- Mn10Fe10B19 in P1: DFT-r2SCAN maximum magnetic moment on an individual atom 2.29 μB, saturation magnetic polarisation J_s 1.46 T, unsigned degree of spin polarisation at E_F 9 %, energy of the lowest non-ferromagnetic order relative to the ferromagnetic state 34 meV per magnetic atom
- Ag1 I1 Te2 in P21/c, monoclinic: r²SCAN+D3 average volume per atom 33.7 Å³ per atom